Computed values

Task: estimate the r2SCAN meta-GGA result for Sc3TlC in Pm-3m.
Answer: ΔE_f -0.79 eV/atom

Task: estimate the rVV10 result for trigonal Al3InS4F4 in P3m1, #156.
Answer: orientationally averaged effective hole mass (harmonic average) 2.069 m₀, Voigt–Reuss–Hill shear modulus 16.32 GPa, Young's modulus (Voigt–Reuss–Hill average) 42.73 GPa, single-crystal elastic constant C11 87.98 GPa and single-crystal elastic constant C12 35.97 GPa

Task: estimate the DFT (PBEsol) result for monoclinic Ti3ZrRu4 intermetallic in C2/m, #12.
Answer: min. optical phonon freq. at Γ (imag. as negative) 111.4 cm-1

Task: estimate the EAM (force field) result for hexagonal Zr3PtNiCuAl3 in P-6, #174 (remark: without LO-TO splitting).
Answer: highest-frequency Γ mode without LO–TO splitting 322 cm-1

Task: estimate the PET-MAD-S 1.6 (machine-learned potential) result for trigonal In5GaP3Sb3 in P3m1, #156.
Answer: bulk modulus K 53 GPa

Q: What does DFT (PBEsol) give for triclinic Au2CuAsO4 in P1, #1 (remark: doubtful: the gap is so narrow that the bands may be crossed or inverted)?
A: The calculated direct band gap is 0.476 eV.

Task: estimate the PBEsol+DMFT result for orthorhombic LaNiGaSi (lanthanum nickel gallium silicide) in Cmcm, #63.
Answer: calculated band gap 0.00 eV

Q: What does DFT-LDA give for orthorhombic W2Co3Ag3 intermetallic in Amm2, #38 (under 7.5 GPa pressure)?
A: The average volume per atom is 13.2 A^3/atom.

Q: What does HSE06+D3(BJ) give for TaVW6S12Se4 in Imm2?
A: The magnetic moment per atom is 0.08 μB per atom.

Task: estimate the PET-OMat-S (machine-learned potential) result for cubic ScPd2Sb (scandium palladium antimonide) in Fm-3m, #225.
Answer: ΔE_f -0.80 eV/atom

Task: estimate the HSE06+D3(BJ) result for triclinic C2H8ClN5O in P-1, #2 (uniaxial [001] strain of -4.5%).
Answer: calculated direct band gap 6.034 eV

Q: What does HSE06+D3(BJ) give for monoclinic C4H8Cl2N8Zn in P21/c, #14 (under 1.5 GPa pressure)?
A: The calculated direct band gap is 5.839 eV.